{"formula": "monoclinic Y2Ag3SnTe6", "sg": "#12", "xc": "r²SCAN+rVV10", "number of 5s electrons per tellurium atom in filled states": 1.8, "normalized first moment of the occupied Te 5s projected density of states about EF [eV]": -11.06, "number of 5p electrons per tellurium atom in filled states": 4.6, "normalized first moment of the occupied Te 5p projected density of states about EF [eV]": -2.52}
{"formula": "orthorhombic ScAg2Au", "sg": "#59", "xc": "r2SCAN", "number of 3d electrons per scandium atom in filled states": 1.9, "normalized first moment of the occupied Sc 3d projected density of states about EF [eV]": -2.37, "number of 4d electrons per silver atom in filled states": 9.8, "normalized first moment of the occupied Ag 4d projected density of states about EF [eV]": -5.04, "number of 5d electrons per gold atom in filled states": 9.6, "normalized first moment of the occupied Au 5d projected density of states about EF [eV]": -4.96}
{"formula": "Sc4Zr2Sn3C3", "sg": "C2/c", "xc": "r2SCAN", "number of 2p electrons per carbon atom in filled states": 3.4, "normalized first moment of the occupied C 2p projected density of states about EF [eV]": -2.56}
{"formula": "tetragonal UCu4Al8", "sg": "#139", "xc": "r2SCAN", "number of 3p electrons per aluminum atom in filled states": 2.3, "normalized first moment of the occupied Al 3p projected density of states about EF [eV]": -4.28}
{"formula": "monoclinic Y2MnScS6", "sg": "#14", "xc": "r2SCAN", "number of 4d electrons per yttrium atom in filled states": 1.7, "number of 3d electrons per manganese atom in filled states": 5.3, "occupied Mn 3d band centre relative to the VBM [eV]": -3.17, "number of 3d electrons per scandium atom in filled states": 1.6, "number of 3p electrons per sulfur atom in filled states": 4.8, "occupied S 3p band centre relative to the VBM [eV]": -2.52}
{"formula": "MgGaO(BO3)", "sg": "Pnma", "xc": "r2SCAN", "number of 2p electrons per oxygen atom in filled states": 5.1, "occupied O 2p band centre relative to the VBM [eV]": -3.16}
{"formula": "monoclinic Rb4PuF10", "sg": "#12", "xc": "r²SCAN+U", "number of 4p electrons per rubidium atom in filled states": 6.0, "occupied Rb 4p band centre relative to the VBM [eV]": -6.86, "number of 6d electrons per plutonium atom in filled states": 1.2, "occupied Pu 6d band centre relative to the VBM [eV]": -2.61, "number of 5f electrons per plutonium atom in filled states": 4.4, "occupied Pu 5f band centre relative to the VBM [eV]": -1.10}
{"formula": "tetragonal SrMgRh", "sg": "#139", "xc": "r2SCAN", "number of 4d electrons per rhodium atom in filled states": 9.1, "normalized first moment of the occupied Rh 4d projected density of states about EF [eV]": -1.62}
{"formula": "rhombohedral SrNpBr6", "sg": "#148", "xc": "r²SCAN+U", "number of 6d electrons per neptunium atom in filled states": 2.2, "number of 5f electrons per neptunium atom in filled states": 3.8, "occupied Np 5f band centre relative to the VBM [eV]": -1.06, "number of 4p electrons per bromine atom in filled states": 5.4, "occupied Br 4p band centre relative to the VBM [eV]": -1.24}
{"formula": "V2FePtN", "sg": "P4/mmm", "xc": "r2SCAN", "number of 2p electrons per nitrogen atom in filled states": 4.2, "normalized first moment of the occupied N 2p projected density of states about EF [eV]": -6.43}
{"formula": "monoclinic Rb3Bi2PuS6", "sg": "#12", "xc": "r²SCAN+rVV10", "number of 5f electrons per plutonium atom in filled states": 5.3, "occupied Pu 5f band centre relative to the VBM [eV]": -0.56, "number of 3p electrons per sulfur atom in filled states": 4.8, "occupied S 3p band centre relative to the VBM [eV]": -2.73}
{"formula": "PbBi2Se2S2", "sg": "R-3m", "xc": "r²SCAN+rVV10", "number of 6s electrons per lead atom in filled states": 1.9, "occupied Pb 6s band centre relative to the VBM [eV]": -7.25, "number of 6p electrons per lead atom in filled states": 1.5, "number of 6s electrons per bismuth atom in filled states": 2.0, "occupied Bi 6s band centre relative to the VBM [eV]": -10.43, "number of 6p electrons per bismuth atom in filled states": 2.3}
{"formula": "orthorhombic Sr3Ga2Si3", "sg": "#63", "xc": "r2SCAN", "number of 4s electrons per gallium atom in filled states": 1.2, "normalized first moment of the occupied Ga 4s projected density of states about EF [eV]": -7.21, "number of 4p electrons per gallium atom in filled states": 2.7, "normalized first moment of the occupied Ga 4p projected density of states about EF [eV]": -2.91, "number of 3p electrons per silicon atom in filled states": 3.3, "normalized first moment of the occupied Si 3p projected density of states about EF [eV]": -2.88}
{"formula": "orthorhombic Mg5Au6Ge", "sg": "#65", "xc": "r2SCAN", "number of 5d electrons per gold atom in filled states": 9.8, "normalized first moment of the occupied Au 5d projected density of states about EF [eV]": -5.11, "number of 4s electrons per germanium atom in filled states": 1.8, "normalized first moment of the occupied Ge 4s projected density of states about EF [eV]": -8.34, "number of 4p electrons per germanium atom in filled states": 3.3, "normalized first moment of the occupied Ge 4p projected density of states about EF [eV]": -3.84}
{"formula": "HfPt2Zn", "sg": "Pmmn", "xc": "r2SCAN", "number of 5d electrons per hafnium atom in filled states": 3.2, "normalized first moment of the occupied Hf 5d projected density of states about EF [eV]": -3.49, "number of 5d electrons per platinum atom in filled states": 9.0, "normalized first moment of the occupied Pt 5d projected density of states about EF [eV]": -3.98, "number of 3d electrons per zinc atom in filled states": 9.9, "normalized first moment of the occupied Zn 3d projected density of states about EF [eV]": -7.79}
{"formula": "MgSiAsP", "sg": "I212121", "xc": "r2SCAN", "number of 3p electrons per silicon atom in filled states": 2.4, "number of 4s electrons per arsenic atom in filled states": 1.6, "occupied As 4s band centre relative to the VBM [eV]": -10.39, "number of 4p electrons per arsenic atom in filled states": 4.1, "occupied As 4p band centre relative to the VBM [eV]": -2.21, "number of 3p electrons per phosphorus atom in filled states": 4.2}
{"formula": "hexagonal Zr4SnN2S", "sg": "#187", "xc": "r2SCAN", "number of 2p electrons per nitrogen atom in filled states": 4.0, "normalized first moment of the occupied N 2p projected density of states about EF [eV]": -5.56, "number of 3p electrons per sulfur atom in filled states": 4.6, "normalized first moment of the occupied S 3p projected density of states about EF [eV]": -5.60}
{"formula": "tetragonal LaPd2Si3", "sg": "#139", "xc": "r2SCAN", "number of 5d electrons per lanthanum atom in filled states": 2.3, "normalized first moment of the occupied La 5d projected density of states about EF [eV]": -2.64, "number of 4f electrons per lanthanum atom in filled states": 0.2, "normalized first moment of the occupied La 4f projected density of states about EF [eV]": -2.15, "number of 4d electrons per palladium atom in filled states": 9.2, "normalized first moment of the occupied Pd 4d projected density of states about EF [eV]": -4.06}
{"formula": "tetragonal TiCu5Ga2", "sg": "#123", "xc": "r2SCAN", "number of 4p electrons per gallium atom in filled states": 3.0, "normalized first moment of the occupied Ga 4p projected density of states about EF [eV]": -3.74}
{"formula": "monoclinic NaTbP4O12", "sg": "#14", "xc": "r2SCAN", "number of 5d electrons per terbium atom in filled states": 1.1, "occupied Tb 5d band centre relative to the VBM [eV]": -3.49, "number of 3p electrons per phosphorus atom in filled states": 1.1, "occupied P 3p band centre relative to the VBM [eV]": -5.55, "number of 2p electrons per oxygen atom in filled states": 5.0, "occupied O 2p band centre relative to the VBM [eV]": -2.68}
{"formula": "MoFeCo6", "sg": "P4/mmm", "xc": "r2SCAN", "number of 4d electrons per molybdenum atom in filled states": 5.4, "normalized first moment of the occupied Mo 4d projected density of states about EF [eV]": -3.70, "number of 3d electrons per iron atom in filled states": 6.7, "normalized first moment of the occupied Fe 3d projected density of states about EF [eV]": -3.24, "number of 3d electrons per cobalt atom in filled states": 7.8, "normalized first moment of the occupied Co 3d projected density of states about EF [eV]": -2.49}
{"formula": "rhombohedral Ce2UOs3", "sg": "#166", "xc": "r2SCAN", "number of 5f electrons per uranium atom in filled states": 2.9, "normalized first moment of the occupied U 5f projected density of states about EF [eV]": -1.94, "number of 5d electrons per osmium atom in filled states": 6.7, "normalized first moment of the occupied Os 5d projected density of states about EF [eV]": -2.82}
{"formula": "orthorhombic BaCuSb2Te4", "sg": "#63", "xc": "r²SCAN+rVV10", "number of 5p electrons per antimony atom in filled states": 2.8, "number of 5s electrons per tellurium atom in filled states": 1.8, "normalized first moment of the occupied Te 5s projected density of states about EF [eV]": -11.77, "number of 5p electrons per tellurium atom in filled states": 4.6, "normalized first moment of the occupied Te 5p projected density of states about EF [eV]": -3.28}
{"formula": "Sc2Al", "sg": "P63/mmc", "xc": "r2SCAN", "number of 3d electrons per scandium atom in filled states": 1.8, "normalized first moment of the occupied Sc 3d projected density of states about EF [eV]": -1.27, "number of 3p electrons per aluminum atom in filled states": 2.8, "normalized first moment of the occupied Al 3p projected density of states about EF [eV]": -1.81}
{"formula": "AgPt(PO4)2", "sg": "P-1", "xc": "r2SCAN", "number of 4d electrons per silver atom in filled states": 9.6, "normalized first moment of the occupied Ag 4d projected density of states about EF [eV]": -2.34, "number of 5d electrons per platinum atom in filled states": 7.5, "normalized first moment of the occupied Pt 5d projected density of states about EF [eV]": -4.05, "number of 3p electrons per phosphorus atom in filled states": 1.0, "normalized first moment of the occupied P 3p projected density of states about EF [eV]": -5.71}
{"formula": "trigonal Cs3GdV2O8", "sg": "#164", "xc": "r2SCAN", "number of 3d electrons per vanadium atom in filled states": 3.0, "occupied V 3d band centre relative to the VBM [eV]": -2.67, "number of 2p electrons per oxygen atom in filled states": 4.9, "occupied O 2p band centre relative to the VBM [eV]": -1.60}
{"formula": "monoclinic Cs2Ta3Cl9", "sg": "#12", "xc": "r²SCAN+rVV10", "number of 5p electrons per cesium atom in filled states": 6.0, "occupied Cs 5p band centre relative to the VBM [eV]": -8.54, "number of 5d electrons per tantalum atom in filled states": 3.5, "occupied Ta 5d band centre relative to the VBM [eV]": -3.13, "number of 3p electrons per chlorine atom in filled states": 5.4, "occupied Cl 3p band centre relative to the VBM [eV]": -4.44}
{"formula": "orthorhombic Y2NiPtAl4", "sg": "#38", "xc": "r2SCAN", "number of 4d electrons per yttrium atom in filled states": 2.1, "normalized first moment of the occupied Y 4d projected density of states about EF [eV]": -2.28, "number of 3d electrons per nickel atom in filled states": 8.9, "normalized first moment of the occupied Ni 3d projected density of states about EF [eV]": -2.09, "number of 5d electrons per platinum atom in filled states": 9.0, "normalized first moment of the occupied Pt 5d projected density of states about EF [eV]": -4.29}
{"formula": "monoclinic La2FeSi2", "sg": "#12", "xc": "r2SCAN", "number of 3p electrons per silicon atom in filled states": 3.0, "normalized first moment of the occupied Si 3p projected density of states about EF [eV]": -2.40}
{"formula": "tetragonal Ti2NbGa4", "sg": "#139", "xc": "r2SCAN", "number of 3d electrons per titanium atom in filled states": 3.0, "normalized first moment of the occupied Ti 3d projected density of states about EF [eV]": -1.64, "number of 4d electrons per niobium atom in filled states": 4.3, "normalized first moment of the occupied Nb 4d projected density of states about EF [eV]": -1.69, "number of 4s electrons per gallium atom in filled states": 1.0, "normalized first moment of the occupied Ga 4s projected density of states about EF [eV]": -7.08}
{"formula": "tetragonal CoNiRh2", "sg": "#123", "xc": "r2SCAN", "number of 3d electrons per cobalt atom in filled states": 7.6, "normalized first moment of the occupied Co 3d projected density of states about EF [eV]": -3.08, "number of 3d electrons per nickel atom in filled states": 8.7, "normalized first moment of the occupied Ni 3d projected density of states about EF [eV]": -2.06, "number of 4d electrons per rhodium atom in filled states": 8.3, "normalized first moment of the occupied Rh 4d projected density of states about EF [eV]": -2.93}
{"formula": "La2Nb2O5Se2", "sg": "I4/mmm", "xc": "r2SCAN", "number of 5d electrons per lanthanum atom in filled states": 1.4, "normalized first moment of the occupied La 5d projected density of states about EF [eV]": -4.78, "number of 4f electrons per lanthanum atom in filled states": 0.2, "normalized first moment of the occupied La 4f projected density of states about EF [eV]": -3.71, "number of 4d electrons per niobium atom in filled states": 2.9, "normalized first moment of the occupied Nb 4d projected density of states about EF [eV]": -5.09}